Simulation summary

Q: What does r2SCAN+rVV10 give for monoclinic ScSbSeTe2 (space group #12)?
A: The hole mass (harmonic mean over directions) is 0.392 m_e.

Task: estimate the vdW-DF2 result for triclinic Cu2TeI5Br (space group #1) (remark: doubtful).
Answer: hole mass (harmonic mean over directions) 0.649 m_e

Q: What does mTASK give for tetragonal Zn4S2SeTe (space group #115) (remark: doubtful)?
A: The hole mass (harmonic mean over directions) is 0.486 m_e.

Q: What does LAK give for monoclinic PbAuAgO2 (space group #15)?
A: The hole mass (harmonic mean over directions) is 0.606 m_e.

Q: What does r2SCAN meta-GGA give for Cd4HgS4Te (space group I-4m2) (remark: doubtful)?
A: The hole mass (harmonic mean over directions) is 0.597 m_e.

Task: estimate the MGGAC result for orthorhombic CdBeSe2 (space group #26).
Answer: hole mass (harmonic mean over directions) 0.545 m_e

Q: What does HISS give for orthorhombic Hg2BeTe3 (space group #36)?
A: The hole mass (harmonic mean over directions) is 0.221 m_e.

Q: What does r2SCAN+D4 give for monoclinic ThAgLiK2O4 (space group #8) (remark: doubtful)?
A: The hole mass (harmonic mean over directions) is 3.903 m_e.

Q: What does AM05 give for cubic LuSrBaAsO6 (space group #216)?
A: The hole mass (harmonic mean over directions) is 1.463 m_e.

Q: What does DFT-LDA give for cubic HgMg3O4 (space group #215)?
A: The hole mass (harmonic mean over directions) is 1.202 m_e.

Q: What does r2SCAN meta-GGA give for Sc2InAl2N5 (space group R3m)?
A: The hole mass (harmonic mean over directions) is 0.650 m_e.

Q: What does rev-vdW-DF2 give for Sn2PtS6 (space group P-3m1)?
A: The hole mass (harmonic mean over directions) is 1.264 m_e, the shear modulus (Hill average) is 26.67 GPa, the Young's modulus (Hill average) is 66.15 GPa, the elastic constant C11 is 148.3 GPa and the elastic constant C12 is 41.11 GPa.

Task: estimate the DFT (PBEsol) result for tetragonal TlKH2F4 (space group #97).
Answer: hole mass (harmonic mean over directions) 0.953 m_e, shear modulus (Hill average) 10.99 GPa, Young's modulus (Hill average) 29.34 GPa, elastic constant C11 44.64 GPa and elastic constant C12 26.09 GPa

Task: estimate the r2SCAN+D4 result for tetragonal Cd4MgO5 (space group #82).
Answer: hole mass (harmonic mean over directions) 0.483 m_e

Task: estimate the mBEEF result for orthorhombic Ag2LiCsBr4 (space group #23).
Answer: hole mass (harmonic mean over directions) 1.040 m_e

Q: What does r2SCAN+D3(BJ)+SOC give for monoclinic Zn2HgCdTe2Se2 (space group #3)?
A: The hole mass (harmonic mean over directions) is 0.138 m_e and the energy of mixing from CdHgZn2Se4 and CdHgZn2Te4 in the P-42m structure is 16.96 meV/atom.

Q: What does DFT (PBEsol) give for orthorhombic InScYN3 (space group #44) (remark: doubtful)?
A: The hole mass (harmonic mean over directions) is 0.612 m_e.

Task: estimate the DFT (PBEsol) result for monoclinic SnSiGe3O9 (space group #5).
Answer: hole mass (harmonic mean over directions) 2.415 m_e and highest zone-centre vibration of the computed cell 911.4 cm⁻¹

Q: What does DFT (PBEsol) give for tetragonal MgBaGeSe4 (space group #125)?
A: The hole mass (harmonic mean over directions) is 0.662 m_e, the shear modulus (Hill average) is 11.48 GPa, the Young's modulus (Hill average) is 29.79 GPa, the elastic constant C11 is 42.53 GPa and the elastic constant C12 is 14.79 GPa.

Task: estimate the WC result for monoclinic AuK2Rb2ICl2 (space group #10) (remark: doubtful).
Answer: hole mass (harmonic mean over directions) 1.659 m_e

Q: What does r2SCAN meta-GGA give for triclinic In2Na2SiGe3O12 (space group #1)?
A: The hole mass (harmonic mean over directions) is 2.855 m_e.

Task: estimate the GAM result for BiTaS4 (space group I41/a).
Answer: hole mass (harmonic mean over directions) 1.001 m_e

Q: What does N12 give for Ra3Sr2CaSe3Te3 (space group Cm)?
A: The hole mass (harmonic mean over directions) is 0.434 m_e.

Q: What does vdW-DF3-opt2 give for La2Ti2O7 (space group C2/m) (remark: doubtful)?
A: The hole mass (harmonic mean over directions) is 1.572 m_e.

Task: estimate the DFT (PBEsol) result for alpha-KHF2 (space group I4/mcm) (remark: doubtful).
Answer: hole mass (harmonic mean over directions) 4.610 m_e

Q: What does DFT (PBEsol) give for rhombohedral RbICl2 (space group #166)?
A: The hole mass (harmonic mean over directions) is 1.253 m_e, the shear modulus (Hill average) is 4.88 GPa, the Young's modulus (Hill average) is 12.84 GPa, the elastic constant C11 is 18.95 GPa and the elastic constant C12 is 10.54 GPa.

Task: estimate the r2SCAN+SOC result for rhombohedral Na3Rb2CsAs2 (space group #166) (remark: doubtful).
Answer: hole mass (harmonic mean over directions) 1.431 m_e

Q: What does WC give for orthorhombic Cd3Zn2SSe4 (space group #44)?
A: The hole mass (harmonic mean over directions) is 0.187 m_e.

Q: What does r2SCAN+rVV10 give for rhombohedral Si3Ge3N8 (space group #166)?
A: The hole mass (harmonic mean over directions) is 0.802 m_e.

Q: What does WC give for monoclinic VAgF6 (space group #12) (remark: doubtful)?
A: The hole mass (harmonic mean over directions) is 1.554 m_e.

Task: estimate the DFT-LDA result for BeCd2STe2 (space group I-4m2).
Answer: hole mass (harmonic mean over directions) 0.232 m_e, shear modulus (Hill average) 22.84 GPa, Young's modulus (Hill average) 60.64 GPa, elastic constant C11 93.29 GPa and elastic constant C12 30.46 GPa

Q: What does DFT (PBEsol) give for monoclinic Hg3CdF8 (space group #6) (remark: doubtful)?
A: The hole mass (harmonic mean over directions) is 4.718 m_e.